Computed values

| Crystal | Symmetry | Method | Result |
|---|---|---|---|
| triclinic C16H24MgN2O8 | P-1, no. 2 | r²SCAN+rVV10 | E(VB) − E(VB−1) 0.00 eV |
| monoclinic Cu4 Ga2 Y3 | C2/m, no. 12 | r2SCAN | position of the reflectivity dip 440 nm; reflectance at the dip minimum 34 % |